Calculated properties

Cu-Ag compound Cu7Ag (#2)
functional: DFT-r2SCAN
R(450 nm): 57 %
R(550 nm): 66 %
R(633 nm): 72 %
R(650 nm): 74 %

AgZnFeF6 (P-31c)
functional: r2SCAN+U
n(F 2p) per atom summed over filled states: 5.7
DOS-weighted average of E − E_VBM over occupied F 2p states: -4.35 eV

K2Na2Gd4Nb2O13 (C2/c)
functional: DFT-r2SCAN
n(Nb 4d) per atom summed over filled states: 2.6
DOS-weighted average of E − E_VBM over occupied Nb 4d states: -3.51 eV
n(O 2p) per atom summed over filled states: 4.9
DOS-weighted average of E − E_VBM over occupied O 2p states: -1.89 eV

palladium tin selenide Pd7SnSe2 (#139), 119Sn Mössbauer resonance
functional: DFT-r2SCAN
isomer shift (IS) at the Sn site relative to CaSnO3 or SnO2: 1.51 mm/s
QS(Sn): 0.29 mm/s
principal EFG component V_zz at the Sn site: -3.55 ×10²¹ V/m²
tin electric field gradient (EFG) asymmetry parameter: 0.00

P1 Rh1 S4 (#2)
functional: r2SCAN+rVV10
distance to the convex hull: 81 meV atom⁻¹
atomization energy per atom: 3.98 eV/atom
crystallographic density D_x: 3.38 g/cm^3

Hf6RuBi2 (P-62m)
functional: DFT-r2SCAN
enthalpy of formation: -0.31 eV/atom

LaNi2 (P6/mmm)
functional: DFT-r2SCAN
mean Bader effective charge Q_B of La: 1.43 e
mean Bader effective charge Q_B of Ni: -0.71 e

Pt(PO4)(OH) (P-1)
functional: DFT-r2SCAN
m_e* at 6° from c: 1.1 m0
electron effective mass m_e* at 15° to [1−10]: 3.0 m0
electron effective mass m* along a direction tilted 24° from the reciprocal axis b*: 6.4 m0